DFT results

Compound  Space group  System  Functional  Remark  Result
trigonal AgNiRhCl6 (silver nickel rhodium chloride)  #162  using the KNiRhCl6 cell parameters  vdW-DF-cx  -  max. atomic spin moment ms 1.427 Bohr magnetons
rhombohedral CoSnO3 (cobalt tin oxide)  #148  uniaxial strain ∥ [0001]: -1%  BEEF-vdW  -  max. atomic spin moment ms 2.615 Bohr magnetons; strain energy 0.652 meV/atom; uniaxial tensile stress (negative in compression) -1.532 GPa
monoclinic C16H24Cl4CuN2  #5  -  DFT (LDA)  -  max. atomic spin moment ms 0.463 Bohr magnetons
trigonal CdCrIO6  #149  -  DFT (r2SCAN)  -  max. atomic spin moment ms 2.801 Bohr magnetons
monoclinic F8MnO2V2  #12  at p = 1 GPa  r2SCANh  -  max. atomic spin moment ms 4.553 Bohr magnetons
Ba2UMnS6  Fm-3m  +1.5% uniaxial strain along [110], other dimensions held  HISS  -  max. atomic spin moment ms 4.169 Bohr magnetons
anhydrous copper nitroprusside (C5CuFeN6O)  -  under biaxial strain of +1.6% in the (110) plane  WC  -  max. atomic spin moment ms 0.620 Bohr magnetons
triclinic C10H24Cu2N4O8  #2  at p = 4 GPa  MVS  not the ground state  max. atomic spin moment ms 0.002 Bohr magnetons
Co3Fe2RuO8  Cm  -  DFT (r2SCAN)  -  max. atomic spin moment ms 3.940 Bohr magnetons
VAu2  Cmcm  -  hybrid DFT (HSE06)  -  max. atomic spin moment ms 2.420 Bohr magnetons
rhombohedral SrV3Mn4O12 (strontium vanadium manganese oxide)  #148  -  DFT (r2SCAN)  -  max. atomic spin moment ms 3.820 Bohr magnetons
orthorhombic As2CrK2O8  #32  -  PBE+U  -  max. atomic spin moment ms 2.120 Bohr magnetons
triclinic C12H11Cl3CoN6  #2  at p = 0.5 GPa  r2SCAN+SOC  -  max. atomic spin moment ms 2.561 Bohr magnetons; largest magnitude of the atomic orbital moment μL 0.088 Bohr magnetons
BaLaFeSnO6  Pc  spins alternating (001) planes  TASK  -  max. atomic spin moment ms 4.225 Bohr magnetons
MnTiF6  R-3  -  PBEsol+SOC  -  max. atomic spin moment ms 4.504 Bohr magnetons; largest magnitude of the atomic orbital moment μL 0.001 Bohr magnetons
H2CoO2  -  sheet, spins parallel  hybrid DFT (HSE06)  -  max. atomic spin moment ms 2.715 Bohr magnetons
tetragonal LaNd2SnO (lanthanum neodymium tin oxide)  #123  under biaxial strain of -2% in the (001) plane  HISS  doubtful: the cells may be in different spin or electronic states, so their differences needn't come from the stated change  max. atomic spin moment ms 2.991 Bohr magnetons
orthorhombic MnCo2B4 (manganese cobalt boride)  #71  collinear uudd ordering  DFT (PBEsol)  -  max. atomic spin moment ms 1.395 Bohr magnetons; energy relative to the solution from a ferromagnetic initial guess 5.752 meV per Mn atom; DOS within ~0.4 eV of EF 0.459 states/eV per atom
Rb3ErV2O8  P-3m1  -  DFT (PBEsol)  not the ground state  max. atomic spin moment ms 2.885 Bohr magnetons
tetragonal SrCrO2 (strontium chromium oxide)  #123  under biaxial strain of +2% in the (100) plane  optPBE-vdW  -  max. atomic spin moment ms 3.093 Bohr magnetons; strain energy 6.986 meV/atom; ⟨σ∥⟩ (tension positive) 4.109 GPa
MnTcF6  Fm-3m  spins ferromagnetic  TASK  -  max. atomic spin moment ms 4.683 Bohr magnetons
trigonal ClEu2H3  #164  (0001)-plane biaxial strain: +2.4%, cell clamped out of plane  HISS  -  max. atomic spin moment ms 6.836 Bohr magnetons; strain energy 6.584 meV/atom; ⟨σ∥⟩ (tension positive) 2.547 GPa
rhombohedral Co3GeRuSi3  #146  under biaxial strain of -1% in the (0001) plane  AM05  doubtful: the smearing may have much effect on the result  max. atomic spin moment ms 0.009 Bohr magnetons
monoclinic BaVO3 (barium vanadium oxide)  #11  -  B1WC  -  max. atomic spin moment ms 0.977 Bohr magnetons